DFT results

When Pb₃Ge₃Si₂ in Pmm2, orthorhombic is calculated with PET-OMat-S (machine-learned potential), the ΔE_f is 0.28 eV atom⁻¹.

When Ba2LaO3F in P4/nmm is calculated with AM05 (remark: doubtful: it includes the strain energy of another functional's geometry), the ΔE_f is -3.16 eV atom⁻¹.

We ran DFT (LDA) on HfPtNiIn in F4̄3m, cubic (remark: doubtful: it includes the strain energy of another functional's geometry) and found that its ΔE_f is -0.65 eV atom⁻¹.

When SrAg₂Cu in R3m, rhombohedral is calculated with vdW-DF-cx, the ΔE_f is -0.09 eV atom⁻¹.

When Rh₃In in I4/mmm, tetragonal is calculated with PET-OMAD-S (machine-learned potential), the ΔE_f is -0.15 eV atom⁻¹.

We ran r2SCAN-L on Ta2PtAg3 in R-3m (remark: doubtful: it includes the strain energy of another functional's geometry) and found that its ΔE_f is 0.47 eV atom⁻¹.

When Fe2Co3Pt in P4mm is calculated with SevenNet-0 (machine-learned potential) (remark: doubtful: it relaxed to a cell whose proportions differ from the given one's by over 8%), the ΔE_f is 0.02 eV atom⁻¹.

When Zr₂CrN in P3̄m1, trigonal is calculated with PET-OMat-S (machine-learned potential), the ΔE_f is -0.65 eV atom⁻¹.